Calculated properties

crystal & space group & theory & K$_{0}$ [GPa] \\
\hline
Ba$_{2}$YRhO$_{6}$ & Fm$\bar{3}$m, cubic & r2SCAN & 147 \\
MnFeIr2 & P4/mmm & r2SCAN & 233 \\
La$_{2}$GaAl$_{7}$ & P$\bar{4}$m2, tetragonal & r2SCAN & 71 \\
Mn2FeAlO6 & P1 & r²SCAN+U & 199 \\
C$_{5}$H$_{6}$BiCl$_{4}$N & Cc, monoclinic & r²SCAN+rVV10 & 14 \\
CrMn2SbN & P4/mmm & r2SCAN & 92 \\
Ca$_{2}$FeSn$_{2}$ & C2/m, monoclinic & r2SCAN & 50 \\
Ba2Ag4In5 & Fmmm & r2SCAN & 49 \\
AgGeS$_{2}$ & Pmn2$_{1}$, orthorhombic & r2SCAN & 48 \\
BaGa$_{2}$TeO$_{6}$ & C2/c, monoclinic & r2SCAN & 59 \\
La$_{3}$Pd$_{4}$Si$_{2}$ & C2/m, monoclinic & r2SCAN & 92 \\
PtCuIn & P4/nmm & r2SCAN & 139 \\
CaCo$_{2}$GeN & Cmcm, orthorhombic & r2SCAN & 125 \\
Eu2O2Te & I4/mmm & r2SCAN & 54 \\
Mn2SnS6 & C2/m & r²SCAN+rVV10 & 38 \\
Ba$_{2}$CuGa$_{3}$ & Pmm2, orthorhombic & r2SCAN & 41 \\